Computed values

1. a-Al2O3 (7.2 OH/nm²), reaction O-H* + Mo(MeCp)(CO)2(NO) → O-Mo(CO)2(NO)* + MeCpH (Mo(MeCp)(CO)2(NO) = dicarbonyl(methylcyclopentadienyl)(nitrosyl)molybdenum) at a full inhibitor layer of (dimethylamino)trimethylsilane (bound by SiMe3(NMe2) + H* → SiC3H9* + C2H7N; 2.7 per nm²), 1.11 nm² cell: optB88-vdW//r2SCAN+rVV10 (remark: not checked against measurements; from a constrained structure, not a true saddle; one patch of a glass that a learned potential made; the slab has a lower form) energy of the transition state with respect to the separated reactants 1.52 eV, activation barrier from the adsorbed state 2.46 eV, transition-state energy difference between the inhibited and uninhibited surfaces (inhibited − uninhibited, each at its best site) 1.52 eV
2. TiN (100), bare, reaction RuO4 → RuO4* (between the inhibitors) at a full inhibitor layer of benzotriazole (bound by benzotriazole → C6H4N3* + ½ H2; 5.0 per nm²), 1.78 nm² cell: r2SCAN+rVV10 (remark: not checked against measurements; the top may be a constrained point on the way into the layer) energy of the transition state with respect to the separated reactants 2.01 eV
3. bare W(110) surface, reaction HfCpCl3 → C5H4Cl3Hf* + H* (by C-H scission; HfCpCl3 = trichloro(cyclopentadienyl)hafnium) at a full inhibitor layer of acetylacetone (enol) (bound by Hacac → C5H7O2* + ½ H2; 2.7 per nm²), 1.48 nm² cell: optB88-vdW//r2SCAN+rVV10 (remark: not checked against measurements) energy of the transition state with respect to the separated reactants 2.49 eV, activation barrier from the adsorbed state 3.15 eV, transition-state energy difference between the inhibited and uninhibited surfaces (inhibited − uninhibited, each at its best site) 4.69 eV, reaction energy from the separated reactants to the adsorbed products 1.68 eV
4. a-Si3N4 with 4.3 NH2/nm² and 4.3 NH/nm², reaction N-H* + Ru(tmm)(CO)3 → N-Ru(CO)3(tmm·H)* (Ru(tmm)(CO)3 = tricarbonyl(trimethylenemethane)ruthenium) at a full inhibitor layer of CF3COOH (bound by CF3COOH + NH2* → C2O2F3* + NH3; 3.4 per nm²), 1.16 nm² cell: optB88-vdW//r2SCAN+rVV10 (remark: not checked against measurements; from a constrained structure, not a true saddle; its edge-sharing tetrahedra may be unusually reactive; one patch of a glass that a learned potential made; the slab has a lower form; the true top may be higher) energy of the transition state with respect to the separated reactants 1.37 eV, activation barrier from the adsorbed state 2.11 eV, transition-state energy difference between the inhibited and uninhibited surfaces (inhibited − uninhibited, each at its best site) 1.24 eV